Within DFT-PBEsol, lateral Ge diffusion within the coincidence-lattice interface of Cu(111) on N-terminated TiN(111) (surface cell ratio 4:3, misorientation 30°, ε1 = -2.4% and ε2 = -2.4% in TiN) (remark: the same calculation in r2SCAN missed its lab check; an idealized interface) is found to have an Em of the Ge–vacancy complex on Cu sites, ∥ [-101] of 1.05 eV and an Em of the Ge–vacancy complex on Cu sites, ∥ [1-21] of 1.05 eV.
Ge diffusion along the coincidence interface of Cu(111) with N-terminated WC-type TaN(0001) (matched at 4:3 surface cells, rotated by 30°, TaN strained by -0.6% and -0.6%) was studied in RPBE (remark: the same calculation in r2SCAN missed its lab check; an idealized interface), where its Em of the Ge–vacancy complex on Cu sites, ∥ [-101] equals 0.71 eV and its Em of the Ge–vacancy complex on Cu sites, ∥ [1-21] equals 0.71 eV.